When a (11-20) film of TaNi2P2 (about 15 Å thick (on the ordered crystal's own axes), with Ru for the outermost Ni) is calculated with HSE06, the theoretical band gap is 0.0 eV.
We ran HSE06+D3(BJ) on antimony monophosphide (R3m) and found that its theoretical band gap is 0.0 eV.
When a (11-20) thin film of BaSr2Cu (about 9 Å thick (on the ordered crystal's own axes), with K for the outermost Ba) is calculated with PBEsol, the theoretical band gap is 0.0 eV.
When the (11-20) surface of Hg2Zn3Se3Te2 (R3m) (4.2 Å film) is calculated with HSE06, the theoretical band gap is 2.6 eV.
When the (11-20) surface of HgBiAs (R3m) (8.0 Å film) is calculated with HSE06, the theoretical band gap is 0.9 eV.
We ran r²SCAN+SOC on the (001) surface of AuBi (Fddd) (11.6 Å film) and found that its theoretical band gap is 0.0 eV.
When BaSrZr2O6 (Imm2) is calculated with r²SCAN+rVV10, the theoretical band gap is 4.1 eV.
We ran EV93 on a (100) film of Ba2CdB2O6 (about 8 Å thick) and found that its theoretical band gap is 2.4 eV.
When Mo2As3 (P-6m2) is calculated with HSE06, the theoretical band gap is 0.0 eV.
When the (100) surface of YbRu2Si2 (I4/mmm) (6.2 Å film) is calculated with HSEsol, the theoretical band gap is 0.0 eV.
We ran PBEsol+SOC on Co2PtNi3 (Amm2) and found that its theoretical band gap is 0.0 eV.
When LaTaSi3 (P6_3/mmc) is calculated with HSE06, the theoretical band gap is 0.0 eV.
We ran HSE12s on a two-dimensional crystal of SnPt3S8 (P2/m) (1 layer) and found that its theoretical band gap is 2.4 eV.
We ran PBEsol on LaY3In2 (Pmc21) and found that its theoretical band gap is 0.0 eV.
We ran HSE06 on Al3InO4 (Amm2) and found that its theoretical band gap is 3.1 eV.
When LuAlTa2O8 (P2) is calculated with SCAN, the theoretical band gap is 4.1 eV.